Simulation summary

BaTiO3/SrSnO3 on KTaO3(001) | a dielectric-dependent hybrid + SOC | valence band step from SrSnO3 to BaTiO3 0.952 eV | theoretical band gap Eg of BaTiO3 3.20 eV | theoretical band gap Eg of SrSnO3 4.53 eV
interface of β-Al1.5In0.25Ga0.25O3 with β-(Al0.75Ga0.25)2O3, strained to β-AlGaO3 (−201) | a dielectric-dependent hybrid + SOC (remark: this method failed a lab check: barrier for holes) | valence band step from β-(Al0.75Ga0.25)2O3 to β-Al1.5In0.25Ga0.25O3 0.289 eV
interface of ZnO with Mg0.375Cd0.0625Zn0.5625O, strained to ZnO (10−10) | HSE06 + SOC (remark: this method failed a lab check: barrier for holes) | valence band step from Mg0.375Cd0.0625Zn0.5625O to ZnO 0.310 eV
interface of Ge with InGaP (In fraction 0.375), strained to GaAs (110) | HSE06 + SOC | valence band step from In0.375Ga0.625P to Ge 0.975 eV | theoretical band gap Eg of Ge 0.711 eV | theoretical band gap Eg of In0.375Ga0.625P 1.93 eV
interface of β-(Al0.75Ga0.25)2O3 with β-AlGaO3, strained to β-AlGaO3 (010) | a dielectric-dependent hybrid + SOC (remark: this method failed a lab check: barrier for holes) | valence band step from β-AlGaO3 to β-(Al0.75Ga0.25)2O3 -0.115 eV
interface of LaScO3 with AgTa0.5Sb0.5O3, strained to KTa0.75Sb0.25O3 (001) | a dielectric-dependent hybrid + SOC | valence band step from AgTa0.5Sb0.5O3 to LaScO3 -0.508 eV | theoretical band gap Eg of LaScO3 6.21 eV | theoretical band gap Eg of AgTa0.5Sb0.5O3 3.47 eV
interface of KTaO3 with Ca0.5Pb0.5SnO3, strained to SrSn0.25Ti0.75O3 (001) | a dielectric-dependent hybrid + SOC | valence band step from Ca0.5Pb0.5SnO3 to KTaO3 -0.993 eV | theoretical band gap Eg of KTaO3 3.82 eV | theoretical band gap Eg of Ca0.5Pb0.5SnO3 3.47 eV
interface of LaScO3 with LaIn0.25Y0.75O3, strained to LaInO3 (001) | a dielectric-dependent hybrid + SOC | valence band step from LaIn0.25Y0.75O3 to LaScO3 0.0541 eV | theoretical band gap Eg of LaScO3 6.05 eV | theoretical band gap Eg of LaIn0.25Y0.75O3 6.30 eV
interface of K0.5Na0.5Ta0.5Nb0.5O3 with BiGaO3, strained to K0.5Na0.5Ta0.5Nb0.5O3 (001) | a dielectric-dependent hybrid + SOC | valence band step from BiGaO3 to K0.5Na0.5Ta0.5Nb0.5O3 -0.812 eV | theoretical band gap Eg of K0.5Na0.5Ta0.5Nb0.5O3 3.46 eV | theoretical band gap Eg of BiGaO3 3.09 eV
interface of PbSn0.5Ti0.5O3 with KNbO3, strained to PbSn0.5Ti0.5O3 (001) | a dielectric-dependent hybrid + SOC | valence band step from KNbO3 to PbSn0.5Ti0.5O3 0.638 eV | theoretical band gap Eg of PbSn0.5Ti0.5O3 3.30 eV | theoretical band gap Eg of KNbO3 2.88 eV
interface of SrHfO3 with PbHfO3, strained to KTaO3 (001) | a dielectric-dependent hybrid + SOC | valence band step from PbHfO3 to SrHfO3 -1.20 eV | theoretical band gap Eg of SrHfO3 6.31 eV | theoretical band gap Eg of PbHfO3 3.05 eV
interface of LaIn0.5Y0.5O3 with BaZrO3, strained to LaSc0.75Lu0.25O3 (001) | a dielectric-dependent hybrid + SOC | valence band step from BaZrO3 to LaIn0.5Y0.5O3 0.605 eV | theoretical band gap Eg of LaIn0.5Y0.5O3 6.27 eV | theoretical band gap Eg of BaZrO3 5.31 eV
interface of β-Al0.75In0.5Ga0.75O3 with β-Ga2O3, strained to β-In0.25Ga1.75O3 (001) | a dielectric-dependent hybrid + SOC (remark: this method failed a lab check: barrier for holes) | valence band step from β-Ga2O3 to β-Al0.75In0.5Ga0.75O3 0.00684 eV
interface of AlSb with ZnMgTe (Zn fraction 0.9375), strained to AlSb (110) | HSE06 + SOC | valence band step from Zn0.9375Mg0.0625Te to AlSb 0.456 eV | theoretical band gap Eg of AlSb 1.54 eV | theoretical band gap Eg of Zn0.9375Mg0.0625Te 1.89 eV
interface of SrSnO3 with LaScO3, strained to PbTiO3 (001) | a dielectric-dependent hybrid + SOC | valence band step from LaScO3 to SrSnO3 -0.884 eV | theoretical band gap Eg of SrSnO3 4.63 eV | theoretical band gap Eg of LaScO3 6.21 eV
interface of InAs with Cd0.75Mg0.25S0.5Se0.5, strained to InAs (110) | HSE06 + SOC | valence band step from Cd0.75Mg0.25S0.5Se0.5 to InAs 1.18 eV | theoretical band gap Eg of InAs 0.300 eV | theoretical band gap Eg of Cd0.75Mg0.25S0.5Se0.5 1.95 eV